We ran r2SCAN on HSE06 geometries on the (O_{C} + C_{Si}) complex in 3C-SiC (F-43m) (3C polytype, charge +1, spin 1/2, about C3v symmetry, nucleus: Si with 4 C at 1.87 to 1.92 Å, 2.67 Å from the atom with the most spin, mean of 3 alike) and found that its local spin population from Voronoi analysis is 0.029 electrons.

When the Zr_{Ga} defect in GaP (charge -1, spin 1, about Td symmetry, nucleus: Zr with 4 P at 2.51 to 2.52 Å, part of the defect and with the most spin) is calculated with DD-PBE0 on HSE06 geometries (remark: a mean over unlike nuclei or directions), the local spin population from Voronoi analysis is 1.051 electrons.

When the (P_{Si} + F_{O}) complex in sinoite (Si2N2O) (charge -1, spin 1/2, about C1 symmetry, nucleus: P with 3 N at 1.74 to 2.13 Å and 1 Si at 2.49 Å, part of the defect and with the most spin) is calculated with DD-PBE0 on HSE06 geometries (remark: this charge is never the stable one), the local spin population from Voronoi analysis is 0.443 electrons.

We ran DD-PBE0 on HSE06 geometries on B on Si's site next to interstitial Li in α-quartz SiO2 (P3221) (charge -1, spin 1/2, about C1 symmetry, nucleus: Si with 4 O at 1.60 to 1.63 Å, 3.17 Å from the atom with the most spin) (remark: this charge is never the stable one) and found that its local spin population from Voronoi analysis is 0.012 electrons.

We ran HSE on the Co_{i} defect in Ge (at the measured lattice, charge +1, spin 1, about Td symmetry, nucleus: Ge with 4 Ge at 2.45 to 2.49 Å and 1 Co at 2.53 Å, 2.53 Å from the atom with the most spin, mean of 4 alike) and found that its local spin population from Voronoi analysis is 0.018 electrons, its site-projected net spin of s character (PAW sphere) is 0.001 electrons, its N_p↑ − N_p↓ in the atom's PAW sphere is 0.014 electrons and its integrated d spin density inside the atomic PAW sphere is -0.003 electrons.

We ran HSE on the (Zr_{Hf} + Sc_{Hf}) complex in monoclinic HfO2 (P2_1/c) (charge +1, spin 1, about C1 symmetry, nucleus: Hf with 7 O at 2.04 to 2.24 Å, 2.16 Å from the atom with the most spin) and found that its local spin population from Voronoi analysis is -0.011 electrons, its site-projected net spin of s character (PAW sphere) is -0.001 electrons, its N_p↑ − N_p↓ in the atom's PAW sphere is -0.001 electrons and its integrated d spin density inside the atomic PAW sphere is -0.012 electrons.

When the (Ta_{Zr} + Sc_{Zr}) complex in baddeleyite (ZrO2) (charge -1, spin 1/2, about C1 symmetry, nucleus: Sc with 7 O at 2.07 to 2.36 Å, part of the defect, 3.27 Å from the atom with the most spin) is calculated with DD-PBE0 on HSE06 geometries, the local spin population from Voronoi analysis is 0.001 electrons.

We ran PBEsol on HSE06 geometries on Pt on Si's site next to interstitial Li in diamond cubic Si (Fd-3m) (charge 0, spin 1/2, about C1 symmetry, nucleus: Si with 1 Pt at 2.35 Å, 3 Si at 2.35 to 2.39 Å and 1 Li at 2.66 Å, 2.35 Å from the atom with the most spin) (remark: the ground state is unsure) and found that its local spin population from Voronoi analysis is 0.098 electrons.

When the (Hf_{Y} + Hf_{Y}) complex in bixbyite Y2O3 (charge -1, spin 1/2, on the Y site with 6 O at a mean 2.28 Å and the Y site with 6 O at a mean 2.28 Å, about C1 symmetry, nucleus: Y with 6 O at 2.25 to 2.36 Å, 3.77 Å from the atom with the most spin) is calculated with PBEsol on HSE06 geometries, the local spin population from Voronoi analysis is 0.143 electrons.

We ran PBEsol on HSE06 geometries on the Ca_{Ga} defect in GaN (charge 0, spin 1/2, about Cs symmetry, nucleus: Ga with 4 N at 1.94 to 1.96 Å, 3.4 Å from the atom with the most spin, mean of 2 alike) and found that its local spin population from Voronoi analysis is -0.001 electrons.

When C on O's site next to W on Hf's site in HfZrO4 (Pc) (polar orthorhombic phase, Hf and Zr in alternate (001) planes, charge +1, spin 1/2, on the O site with 2 Hf and 1 Zr at a mean 2.11 Å, about C1 symmetry, nucleus: Hf with 6 O at 2.03 to 2.23 Å and 1 C at 2.36 Å, 2.36 Å from the atom with the most spin) is calculated with DD-PBE0 on HSE06 geometries (remark: this charge is never the stable one), the local spin population from Voronoi analysis is -0.004 electrons.

We ran r2SCAN on HSE06 geometries on the (H_{i} + B_{Si}) complex in zircon-type HfSiO4 (charge -1, spin 1/2, about C1 symmetry, nucleus: Si with 4 O at 1.65 to 1.69 Å, 2.49 Å from the atom with the most spin) (remark: this charge is never the stable one) and found that its local spin population from Voronoi analysis is 0.143 electrons.

We ran PBEsol on HSE06 geometries on the Ru_{Sn} defect in cassiterite (SnO2) (charge +1, spin 3/2, about D2h symmetry, nucleus: Sn with 6 O at 2.06 to 2.13 Å, 3.74 Å from the atom with the most spin, mean of 4 alike) and found that its local spin population from Voronoi analysis is 0.003 electrons.

We ran r2SCAN on HSE06 geometries on substitutional vanadium in C (Fd-3m) (charge 0, spin 1/2, about D2d symmetry, nucleus: C with 4 C at 1.51 to 1.56 Å, 2.56 Å from the atom with the most spin, mean of 4 alike) and found that its local spin population from Voronoi analysis is 0.001 electrons.

When the (Sc_{Mg} + Ga_{Mg}) complex in MgO (charge -1, spin 1/2, about C2v symmetry, nucleus: Sc with 6 O at 2.15 to 2.32 Å, part of the defect and with the most spin) is calculated with DD-PBE0 on HSE06 geometries, the local spin population from Voronoi analysis is 0.688 electrons.

When Pt on Zn's site in wurtzite ZnO (P63mc) (charge -1, spin 1/2, about Cs symmetry, nucleus: Pt with 3 O at 2.04 to 2.29 Å and 2 Zn at 2.67 to 2.68 Å, part of the defect and with the most spin) is calculated with r2SCAN on HSE06 geometries, the local spin population from Voronoi analysis is 0.571 electrons.